Simulation summary

BEEF-vdW predicts that HfZr₃C (space group No. 221) has a theoretical band gap Eg of 0.0 eV.
DD-r2SCANH predicts that Sc3CuO6 (space group P-1) (+1.5% biaxial strain in the (010) plane) has a theoretical band gap Eg of 2.2 eV.
HSE12 predicts that Zr₂Fe₂Al (space group No. 71) (-1.5% uniaxial strain along [100]) has a theoretical band gap Eg of 0.0 eV.
DD-RSH-CAM+SOC gives Rb₂Ag₂TiSe₄ (space group No. 21) a theoretical band gap Eg of 2.9 eV.
HSEsol predicts that Sc₃GaAlN₅ (space group No. 160) (+3% uniaxial strain along [0001], other dimensions held) has a theoretical band gap Eg of 3.2 eV.
HSEsol predicts that La₃YNi₄ (space group No. 8) has a theoretical band gap Eg of 0.0 eV.
DFT-HSE06 predicts that Na₂Al₂Po₃Te (space group No. 42) has a theoretical band gap Eg of 1.6 eV.
evGW@r2SCAN predicts that Mg4TeSe3 (space group P63mc) has a theoretical band gap Eg of 4.1 eV.
HISS predicts that In₂Ga₂Sb₃As (space group No. 99) has a theoretical band gap Eg of 0.0 eV.
DFT-HSE06 predicts that Cd3STe2 (space group Imm2) (-1% biaxial strain in the (001) plane) has a theoretical band gap Eg of 1.3 eV.
DFT-HSE06 gives Ba₂Zn₃CdO₆ (space group No. 5) a theoretical band gap Eg of 2.7 eV.
HSE12 predicts that Mn₂PtGe (space group No. 123) has a theoretical band gap Eg of 0.0 eV.
DSH predicts that HfZrS3Se (space group Pm) has a theoretical band gap Eg of 1.7 eV.
DFT-PBEsol gives Sr₃CaPt₄Ga₂ (space group No. 5) a theoretical band gap Eg of 0.0 eV.
DD-r2SCANH gives Cu₂AlGaSTe₃ (space group No. 1) a theoretical band gap Eg of 1.6 eV.
WC gives YZrSb (space group No. 129) a theoretical band gap Eg of 0.0 eV.